Computed values

(-111) facet of monoclinic HfO$_{2}$ hydroxylated to 2.3 terminal and 2.3 bridging OH sites per nm², band of the rock of CH3 bonded to C (mixed with the twist of CH2 bonded to C and Zn; the higher in wavenumber of 2 such; one mode per cell) at the reacting site after the step O-H* + ZnEt2 → O-ZnEt* + C2H6, 1.3 nm² cell | PBEsol (remark: not checked against measurements; the product may have lower forms) | infrared intensity (per cell, field normal to the surface): 0.3 km/mol
(2×1) reconstruction of clean Si(001), band of the rock of SiH2 bonded to two Si (mixed with the wag of H bonded to two Si; motion of the slab's own bonds; one mode per cell) at the reacting site after the step Si2H6(g) → Si2H5* + H* (at the two atoms of one dimer (bare Si and bare Si)), 2.4 nm² cell | PBEsol (remark: not checked against measurements; the product may have lower forms; rough, from few k-points) | infrared intensity (per cell, summed over both in-plane directions): 43 km/mol
amorphous SiO$_{2}$ slab bearing 4.1 OH per square nanometer of surface, band of the antisymmetric Si-O stretch of O bonded to two Si (one mode per cell) at the reacting site after the step O-SiHCl2* + H2O → O-SiHCl(OH)* + HCl (earlier: SiHCl3 binds at O-H and loses Cl as HCl), 1.5 nm² cell | rev-vdW-DF2 (remark: not checked against measurements; one small patch, and a learned potential made the glass; the product may have lower forms) | infrared intensity (per cell, field normal to the surface): 260 km/mol
β-Si$_{3}$N$_{4}$(0001) with surface densities of 6.0 nm⁻² for NH$_{2}$ and 6.0 nm⁻² for NH, band of the N-H stretch of weakly hydrogen-bonded NH2 bonded to Hf and Si (the higher in wavenumber of 2 such; one mode per cell) at the reacting site after the step N-HfCl3* + NH3 → N-HfCl2(NH2)* + HCl (earlier: HfCl4 binds at N-H and loses Cl as HCl), 1.5 nm² cell | PBEsol (remark: not checked against measurements; the product may have lower forms; rough, from few k-points) | infrared intensity (per cell, summed over both in-plane directions): 220 km/mol
H/Ge(100)-(2×1) at 1 ML coverage (one H on each dimerized Ge), band of the rock of CH2 bonded to C and N (mixed with the rock of CH3 bonded to C; rock of CH3 bonded to N; the higher in wavenumber of 2 such; 2 modes per cell) at the reacting site after the step Ge-H* + Hf(NEtMe)4 → Ge-Hf(NEtMe)3* + HNEtMe, 1.3 nm² cell | PBEsol (remark: not checked against measurements; the product may have lower forms) | infrared intensity (per cell, field normal to the surface): 2.9 km/mol